First-principles data

Compound & Symmetry & System & Theory & Result \\
\hline
Pb$_{3}$S$_{2}$Se & Immm & (100) surface plane, 10.5 Å film & r²SCAN & mean distance to the nearest neighbour 2.872 Å; distance between the film's outermost nuclei 8.565 Å; shortest distance between two atoms 2.803 Å \\
BaPb$_{3}$ & - & (0001) surface slab, about 14 Å thick, with Sb for the outermost Pb & PBEsol & mean distance to the nearest neighbour 3.300 Å; height between the outermost atoms 11.26 Å; distance from a replaced site to the nearest atom of the rest of the film 3.303 Å \\
VSn2S4Se2 & C2/m & sheet, 1 layer & r2SCAN+D3(BJ) & mean distance to the nearest neighbour 2.502 Å; height between the outermost atoms 3.249 Å; lattice constant a 3.587 Å; lattice constant b 19.02 Å \\
RhPt4 & - & (110) film, about 9 Å thick ({210} on the underlying cubic axes), with Pd for the outermost Pt & PBEsol & mean distance to the nearest neighbour 2.678 Å; height between the outermost atoms 7.571 Å; distance from a replaced site to the nearest atom of the rest of the film 2.649 Å \\
CaRhSi & P4/nmm & (100) surface plane, 4.1 Å film & PBEsol & mean distance to the nearest neighbour 2.488 Å; distance between the film's outermost nuclei 2.215 Å; shortest distance between two atoms 2.314 Å \\
Co$_{5}$Ga$_{4}$Ge & P4/mmm & (101) surface plane, 11.1 Å film & PBEsol & mean distance to the nearest neighbour 2.399 Å; distance between the film's outermost nuclei 10.46 Å; shortest distance between two atoms 2.344 Å \\
Bi2OSF2 & Pmc21 & (110) surface, 3.4 Å film & PBEsol & mean distance to the nearest neighbour 2.223 Å; distance between the film's outermost nuclei 3.011 Å; shortest distance between two atoms 2.026 Å \\
BaSrPdGa & R3m & (11-20) surface plane, 8.9 Å film & r²SCAN & mean distance to the nearest neighbour 2.820 Å; distance between the film's outermost nuclei 7.130 Å; shortest distance between two atoms 2.468 Å \\
Sr$_{2}$PtZn & P2$_{1}$/m & (100) surface plane, 11.5 Å film & r²SCAN & mean distance to the nearest neighbour 2.852 Å; distance between the film's outermost nuclei 9.561 Å; shortest distance between two atoms 2.586 Å \\
LaBi$_{2}$Sb$_{2}$ & Cmcm & (100) surface plane, 4.5 Å film & PBEsol & mean distance to the nearest neighbour 3.032 Å; distance between the film's outermost nuclei 2.605 Å; shortest distance between two atoms 2.980 Å \\
Sc3Ru2IrAl3 & P-62m & (10-10) surface, 17.6 Å film & r²SCAN & mean distance to the nearest neighbour 2.591 Å; distance between the film's outermost nuclei 16.16 Å; shortest distance between two atoms 2.475 Å \\
TbRh2Ge2 & I4/mmm & (100) surface, 8.2 Å film & PBEsol & mean distance to the nearest neighbour 2.532 Å; distance between the film's outermost nuclei 6.464 Å; shortest distance between two atoms 2.394 Å \\
TmHg & Pm-3m & (110) surface, 10.4 Å film & PBEsol & mean distance to the nearest neighbour 3.130 Å; distance between the film's outermost nuclei 7.791 Å; shortest distance between two atoms 3.119 Å \\
vacancy-ordered double perovskite Cs$_{2}$HfBr$_{6}$ & - & (111) surface plane, 6.2 Å film & HSE06 & mean distance to the nearest neighbour 2.871 Å; distance between the film's outermost nuclei 3.027 Å; shortest distance between two atoms 2.621 Å \\
CaPd$_{2}$Sn & Pmmn & (100) surface plane, 11.4 Å film & r²SCAN & mean distance to the nearest neighbour 2.753 Å; distance between the film's outermost nuclei 8.986 Å; shortest distance between two atoms 2.643 Å \\
Y$_{4}$Sc$_{3}$ & I4/mmm & (100) surface plane, 8.5 Å film & PBEsol & mean distance to the nearest neighbour 3.184 Å; distance between the film's outermost nuclei 6.799 Å; shortest distance between two atoms 3.009 Å \\